| formula | symmetry | case | method | calculated band gap [eV] |
|---|---|---|---|---|
| (110) SrCa$_2$Al surface | P4mm | 5.4 Å thick layer | DFT-HSE06 | 0.00 |